Calculated properties

We ran EAM (force field) on Al5Cu (P-3m1) (ε_[0001] = -4.5%, uniaxial) and found that its elastic strain energy is 8.288 meV per atom and its stress along the uniaxial loading direction (positive for tension) is -3.685 GPa.
When GaInS2 (P-6m2) (+3% (0001) biaxial strain) is calculated with optB88-vdW, the elastic strain energy is 13.20 meV per atom and the mean biaxial stress (tension positive) is 2.644 GPa.
When W4S3Se5 (Cm) (ε_[010] = -1.5%, uniaxial) is calculated with PET-OMat-S+D3(BJ) (machine-learned potential), the elastic strain energy is 2.678 meV per atom and the stress along the uniaxial loading direction (positive for tension) is -3.054 GPa.
We ran Vashishta (force field) on 2H-SiC (P63mc) (-1.5% biaxial strain in the (0001) plane) and found that its elastic strain energy is 6.775 meV per atom and its mean biaxial stress (tension positive) is -7.300 GPa.
We ran SevenNet-0 (machine-learned potential) on a 2D sheet of niobium(IV) selenide (NbSe2) (biaxial strain ε∥ = -2.4%) and found that its elastic strain energy is 12.46 meV per atom and its mean in-plane 2D stress (positive = tensile) is -2.400 N/m.
When Ni5Fe3Mn2 (P2/m) ((001)-plane biaxial strain: +3%, cell clamped out of plane) is calculated with MEAM (force field) (remark: doubtful: it relaxed to a cell whose proportions differ from the given one's by over 8%), the elastic strain energy is 22.73 meV per atom and the mean biaxial stress (tension positive) is 9.693 GPa.
We ran DFT-LDA on Sn2Sb2Se5 (Cm) (-1% uniaxial strain along [100]) and found that its elastic strain energy is 0.517 meV per atom and its stress along the uniaxial loading direction (positive for tension) is -0.605 GPa.
When Ni2PdPtSi4 (Pm) (+1% (001) biaxial strain) is calculated with MACE-MPA-0 (machine-learned potential), the elastic strain energy is 1.826 meV per atom and the mean biaxial stress (tension positive) is 2.108 GPa.
When Cd5HgS3Se3 (Cm) (+3% biaxial strain in the (001) plane) is calculated with DFT (PBEsol), the elastic strain energy is 8.749 meV per atom and the mean biaxial stress (tension positive) is 1.822 GPa.
When theta-aluminum(III) oxide (-3% (001) biaxial strain) is calculated with SevenNet-0+D3(BJ) (machine-learned potential), the elastic strain energy is 17.35 meV per atom and the mean biaxial stress (tension positive) is -9.257 GPa.
When SnSi3 (R3m) (+1.5% (0001) biaxial strain) is calculated with SevenNet-0 (machine-learned potential), the elastic strain energy is 3.894 meV per atom and the mean biaxial stress (tension positive) is 1.742 GPa.
We ran SevenNet-l3i5 (machine-learned potential) on Al3GaSc2N6 (Cm) (ε_[001] = +1%, uniaxial) and found that its elastic strain energy is 0.709 meV per atom and its stress along the uniaxial loading direction (positive for tension) is 1.885 GPa.